Computed values

ferroelectric orthorhombic HfO₂, O vacancy complexed with a substitutional F impurity at the O site, lowest formation energy configuration for each q | DFT-r2SCAN (remark: not checked against measurements) | lowest principal value of the force dipole tensor at defect charge q = -1, Fermi level at the top of the valence band (positive when it dilates the crystal) -3.7 eV | P_2 (principal elastic dipole components ordered P_1 ≤ P_2 ≤ P_3, positive = expansive), q = -1, E_F = E_VBM 2.9 eV | P_1 in the -1 charge state for E_F = E_v (elastic dipole principal values ordered P_1 ≥ P_2 ≥ P_3, positive for dilatation of the crystal) 5.0 eV
one added water molecule (whole or as two hydroxyls) in amorphous Ga-Zn oxide (Ga:Zn = 5:1), at a site beside a void where it rests at charge 0 as two hydroxyls, with O bonded to Ga at 1.93 Å, Ga at 2.11 Å, Ga at 2.11 Å, and O bonded to Ga at 1.93 Å, Ga at 1.97 Å | HISS (remark: a learned potential made the glass; not checked against measurements, and a related check on crystals missed; one site in one model) | ΔE(molecule → 2 OH) -0.09 eV
amorphous indium gallium zinc oxide with an atomic ratio of In:Ga:Zn = 1:1:2, O atom (bonded to 3 In at 2.03 to 2.13 Å), quenched sample no. 1, free of defects | HSE06 on r2SCAN geometries (remark: such values missed their lab check; a learned potential made the glass) | NQCC C_Q for ¹⁷O 6.08 MHz
nickel silicide (NiSi₂) [Fm3̄m], interstitial Cl atom | DFT-r2SCAN (remark: the real crystal may never be dilute in its defects; a host atom left its site as it relaxed; may depend on the cell's size) | defect relaxation volume (192-site supercell) 28.4 Å^3 | d_min(defect–Ni) 2.07 Å | Bader charge on the Cl point-defect atom -1.02 e
Ru(C₂H₇NO)(H₂O)₄³⁺ (aq), octahedral, doublet, ligand bound by 1 alcohol OH and 1 amine N, protonated at coordinated alcohol O; ligand, in any protonation state: ethanolamine | ωB97M-V/SMD//B3LYP-D4 with no outer waters | Ru IAO atomic charge 1.39 e | intrinsic atomic orbital charge on the ethanolamine ligand 0.64 e | average intrinsic atomic orbital (IAO) charge per coordinated water molecule 0.24 e | IAO charge on the most positive H 0.458 e | spin density condensed to the ruthenium atom 0.94
zinc blende GaSb, substitutional Zn impurity at the Ga site, q = -1, n_def = 1 × 10²⁰ cm⁻³, no scattering by free carriers | HSE06 (partly with r2SCAN force constants) + T-matrix and Boltzmann transport (remark: the same calculation in r2SCAN missed its lab check on dopants that give free carriers) | κ_lat at 300 K with the defects modeled as pure mass disorder 40.7 W/mK
the gas-phase dissociative ionization e⁻ + Sr(OH) → Sr⁺ + OH + 2 e⁻ | B2GP-PLYP-D3(BJ)//ωB97X-D3(BJ) (remark: not checked against measurements) | 0 K thermochemical threshold energy 9.70 eV
CuAu-I ordered InGaAs₂ [P4̄m2], substitutional Cu impurity at the Ga site, In and Ga in alternate (001) planes (the real alloy is mostly random), charge -2, atom: Ga with 4 As at 2.43 to 2.50 Å, 4.1 Å from the defect | r2SCAN ΔSCF (remark: such values missed their lab check, which had only other elements; one k-point can split like atoms by about 0.3 eV) | Ga 2p core-level shift relative to the perfect crystal -0.53 eV | Ga 2p initial-state CLS vs. defect-free bulk -0.51 eV | final-state relaxation contribution to the Ga 2p BE shift from the perfect-lattice value -0.02 eV